With DFT (LDA), we obtain for a neutral S vacancy defect (Vac_S) in GeSb2STe3 [R3m, #160] (28-atom supercell, elemental reference states) an energy of formation of 1.4 eV.
With PET-MAD-S 1.6 (machine-learned potential), we obtain for luzonite-type In0.25Ga0.75As a volume per atom of 24 A^3/atom.
With PBE+D3(BJ), we obtain for In3P2As [P3m1, #156] a theoretical energy band gap of 0.3 eV.
With DFT-PBE, we obtain for a neutral B interstitial in Ti8C5 [R-3m] (26-atom cell) an average DOS within approximately ±0.4 eV of the Fermi level of 0.484 states/eV per atom.